HSE06 gives Rh substituting for Hf (Rh$_{Hf}$) in ordered Hf$_{0.5}$Zr$_{0.5}$O$_{2}$ (P2$_{1}$) (ordered alloy) a minimum Rh–O interatomic distance in charge state -1 of 2.00 Å, a magnitude of the Rh displacement from its lattice site for defect charge -1 of 0.35 Å, a minimum Rh–O interatomic distance in charge state -2 of 2.07 Å, a magnitude of the Rh displacement from its lattice site for defect charge -2 of 0.33 Å, a minimum Rh–O interatomic distance in charge state -3 of 2.00 Å and a magnitude of the Rh displacement from its lattice site for defect charge -3 of 0.96 Å.